Task: estimate the r2SCAN result for rhombohedral Na₂ZrPoO₆ in No. 148.
Answer: density-of-states mass of conduction electrons 1.1 m0, effective density of states in the conduction band at 300 K 3e+19 cm⁻³, energy distance from the lowest conduction band to the next 4.16 eV, hole effective mass 3.6 m0, DOS effective mass m*_DOS (holes) 6.7 m0 and N_V (300 K) 4.4e+20 cm⁻³

Task: estimate the r2SCAN result for monoclinic Ba₃Ag₄Al₂ in No. 12.
Answer: average volume per atom 29.4 Å3/atom

Q: What does r²SCAN+rVV10 give for C10H24AlN3 in P-1?
A: The bulk modulus B_0 is 12 GPa.

Q: What does r²SCAN+rVV10 give for Cr2TiSe6 in C2/m?
A: The logarithmic volume derivative of the magnetic moment is 0.37 and the bulk modulus under hydrostatic loading is 36.8 GPa.

Q: What does r2SCAN give for MnFeNiSn in F-43m?
A: The G is 70.8 GPa, the elastic modulus is 182 GPa, the Poisson's ratio ν is 0.29, the ρ is 8.72 g/cc, the bulk modulus under hydrostatic loading is 144 GPa and the A^U is 1.0.

Q: What does r2SCAN give for cubic MgAg₂In in No. 225?
A: The CIE 1976 lightness is 85, the a* value is 1, the CIELAB b* is -6 and the C* is 6.

Q: What does r²SCAN+rVV10 give for C5H6N2O2S in P-1?
A: The elastic stiffness constant C24 is -0.3 GPa, the elastic stiffness constant C25 is -3.6 GPa, the elastic stiffness constant C26 is 4.2 GPa, the elastic stiffness constant C34 is 0.6 GPa, the elastic stiffness constant C35 is 8.1 GPa and the elastic stiffness constant C36 is 3.4 GPa.

Q: What does r²SCAN+U give for rhombohedral Co₂PdRhO₆ in No. 146?
A: The ΔE_f is -0.99 eV per atom.

Task: estimate the r2SCAN result for monoclinic Ba₂ZnF₇ in No. 15.
Answer: net spin moment 0.10 μB per atom

Q: What does r2SCAN give for monoclinic Ba₄CuAu in No. 14?
A: The principal component of the electric field gradient at the copper site is -0.87 ×10²¹ V/m², the asymmetry parameter η of the Cu EFG tensor is 0.47, the magnitude of C_Q(Cu) is 4.62 MHz and the highest-frequency Cu NQR line is 2.39 MHz.

Task: estimate the r2SCAN result for cubic Co₃InB in No. 221.
Answer: calculated band gap 0.00 eV

Task: estimate the r²SCAN+U+rVV10 result for cubic Rb₄LiMn₃Br₁₂ in No. 229.
Answer: Rb 4p orbital occupancy per atom 6.0, DOS-weighted average of E − E_F over occupied Rb 4p states -9.83 eV, Mn 3d orbital occupancy per atom 5.2, DOS-weighted average of E − E_F over occupied Mn 3d states -3.87 eV, Br 4p orbital occupancy per atom 5.6 and DOS-weighted average of E − E_F over occupied Br 4p states -1.98 eV